First-principles data

AuCuInGaTe4 (I-4) was studied in optPBE-vdW, where its volume per atom equals 32 Å³/atom.